Simulation summary

| formula | space group | case | method | remark | work function φ [eV] | experiment |
|---|---|---|---|---|---|---|
| hcp nickel | - | (10-11) slab, 9.4 Å slab | TASK | - | 4.5 | Ni (Fm-3m): work function 4.96 eV (average value) |
| PdNi2B | Cmcm, #63 | (010) slab, 8.3 Å slab | DFT-PBEsol | - | 4.9 | - |
| AgAl | P4/mmm | (100) surface, 12.8 Å film | DFT-PBEsol | - | 4.2 | - |
| Sn6S2SeTe3 | C2/m | (010) surface, 19.3 Å film | DFT (LDA) | - | 4.4 | - |
| Pd3Ag2Sn | Cmmm | (010) surface, 12.3 Å film | r2SCAN+SOC | - | 4.4 | - |
| SrRh2Zn2 | I4/mmm | (100) surface, 4.3 Å film | DFT-HSE06 | doubtful | 3.3 | - |
| LaY2In | I-4m2, #119 | (100) slab, 9.5 Å slab | r2SCAN+SOC | - | 3.1 | - |
| Ca3Ag2Ge4 | C2/m, #12 | (010) slab, 8.7 Å slab | DFT-PBEsol | - | 3.6 | - |
| TaTe3 | P21/m | sheet, 1 layer | HSE06+D3(BJ) | - | 4.5 | - |
| Y2Fe2CSn2 | C2/m, #12 | (010) slab, 4.1 Å slab | DFT-r2SCAN | - | 4.2 | - |
| TaNbMoMn | P4mm, #99 | (110) slab, 13.2 Å slab | DFT-HSE06 | doubtful: the cells may be in different spin or electronic states, so their differences needn't come from the stated change | 4.6 | - |
| ZrNi4P2 | P42/mnm | (001) surface, 7.1 Å film | DFT-HSE06 | - | 4.6 | - |